DFT results

CuMg4O5(0 1 0) surface (#12), CuMg4O5-terminated, with CuMg4O5 beneath, from the bulk band edges | r²SCAN | ionization potential (IP) 4.10 eV
IOF3 (P212121), (001) surface, ending in F over F and I, from the bulk band edges | HSE | ionization potential (IP) 9.67 eV